Calculated properties

compound	space group	case	expt.	theory	remark	result
InHg2AgSe4	I-42m	-1% biaxial strain in the (001) plane	-	DFT-PBEsol	-	V/N 28 A^3/atom
Zn4SrSi3	P4/mmm	on the lattice of CaZn4Si3	-	r2SCAN+SOC	-	electronic DOS in a window of about ±0.2 eV centered on the Fermi energy 0.185 states/eV per atom
Sr2Cu	I4/mcm	-	-	SCAN	-	computed VBM–CBM gap 0.0 eV
PdYLiSi	F-43m	-	-	DFT-r2SCAN	-	E_form -0.7 eV per atom
rock-salt TaC	Fm-3m	-	-	optB88-vdW	-	electronic DOS in a window of about ±0.2 eV centered on the Fermi energy 0.316 states/eV per atom; Fermi-surface average of vF 9.479 10⁵ m/s
Ba4PI4Br	C2/m	+1.6% biaxial strain in the (100) plane, other dimensions held	-	DFT-PBEsol	without LO-TO splitting	top zone-centre optical mode 197 cm^-1
Zn2SeTe	P-4m2	+1.5% uniaxial strain along [001]	-	DFT-r2SCAN	-	lattice parameter a 4.150 Å; lattice parameter c 5.962 Å; density ρ 5.456 g/cc; average nearest-neighbour interatomic distance 2.526 Å; minimum first-shell distance around Te 2.618 Å; largest Te–ligand distance in the first coordination shell 2.618 Å
AuCoCaGe2	F222	-	-	DFT-PBEsol	-	computed VBM–CBM gap 0.0 eV
RbLaSeTe	R3m	on the lattice of CsLaSeTe	-	DFT-PBEsol	-	computed VBM–CBM gap 1.7 eV
Bi2Te3	R3m	-	Bi2Te3 (R-3m): thermal conductivity 3 W/(m K), thermal conductivity 1.5 W/(m K) (in the basal plane, 300 K, lattice part), thermal conductivity 1.29 W/(m K) (single crystal, along c)	rVV10	-	lowest optical-branch frequency at the BZ center (negative for an imaginary mode) 31.43 cm^-1; κl,avg (300 K) 1.366 W/(m K); κL perpendicular to c at 300 K 1.698 W/(m K); lattice thermal conductivity κL along c at 300 K 0.703 W/(m K); isotropic average of the lattice thermal conductivity tensor at 300 K in the absence of isotopic disorder 1.372 W/(m K)
Ag2CuCoBa4N2	I4/mmm	-	-	DFT-PBEsol	-	V/N 23 A^3/atom
Ga2In5P5As2	R3m	-0.75% biaxial strain in the (0001) plane	-	DFT-HSE06	-	computed Eg (direct) 0.933 eV; E_strained − E_unstrained 1.323 meV per atom; mean in-plane stress σ∥ (positive = tensile) -1.145 GPa
AgPt2Y	I4/mmm	-	-	PET-OMAD-S (machine-learned potential)	-	bulk modulus B 145 GPa
YLi2O6I	R-3	-	-	DFT-PBEsol	-	elastic stiffness constant C33 183.5 GPa; elastic stiffness constant C44 76.22 GPa; polycrystalline Poisson's ratio ν (Hill average) 0.255; polycrystalline longitudinal sound velocity 6.481 km s⁻¹; polycrystalline transverse sound velocity 3.716 km s⁻¹; Debye temperature from elastic constants 543.7 K
PtSnHfSe6	Cm	-	-	HSE06+D3(BJ)	-	computed Eg (direct) 1.384 eV
Cs2Li4BiSb	Pmm2	-	-	DFT-r2SCAN	-	Bi–neighbour distance averaged over the 6 closest atoms 2.868 Å